1. Ni4SiGe3 (Pm), (001) in-plane biaxial strain of +2%: GGA-PBE lattice constant a 5.462 Å, lattice constant b 3.512 Å, lattice constant c 5.673 Å, density 7.337 g/cm³, mean distance to the nearest neighbour 2.352 Å, shortest distance from Ge to its first shell of neighbours 2.358 Å
2. Cu6AuSn (P4/mmm): GGA-PBE formation energy 0.0 eV/atom
3. W2MoO9 (Cmmm): PET-OMat-S (machine-learned potential) shear modulus (Hill average) 107.2 GPa, Young's modulus (Hill average) 264.0 GPa
4. fcc nickel, (111) in-plane biaxial strain of -0.75%: GGA-PBEsol lattice constant a 3.450 Å, density 9.498 g/cm³, mean distance to the nearest neighbour 2.429 Å, shortest distance from Ni to its first shell of neighbours 2.429 Å, longest distance from Ni to its first shell of neighbours 2.449 Å, strain normal to the (111) plane 0.474 %; vs measured: unstrained Ni (cubic, Fm-3m): a = 3.52 Å (300 K), density 8.9 g/cm³ (293 K)
5. MoZrN2 (P-6m2), (10-10) in-plane biaxial strain of -2%: r2SCAN+rVV10 density of states within about 0.2 eV of the Fermi level 0.436 states/eV per atom
6. GaAl3Sb4 (P-43m), under 1.5 GPa: B3LYP theoretical band gap 1.6 eV
7. IrNiSi2 (Pmm2): rSCAN formation energy -0.5 eV/atom
8. Nb3Ti5 (Pm): r²SCAN density of states within about 0.2 eV of the Fermi level 1.054 states/eV per atom
9. SnSiO4 (Cmmm): GGA-PBE (remark: without LO-TO splitting) highest zone-center phonon frequency 802 cm-1
10. Hf2CaBaO6 (Pm): GGA-PBEsol mean distance from the Hf site to its 6 nearest neighbours 2.071 Å
11. orthorhombic perovskite rubidium niobate, (001) in-plane biaxial strain of +2%: GGA-PBEsol longest distance from Nb to its first shell of neighbours 2.271 Å, strain normal to the (001) plane -0.952 %
12. MoRb2Cl6 (Fm-3m): MACE-MPA-0 (machine-learned potential) volume 31 Å³/atom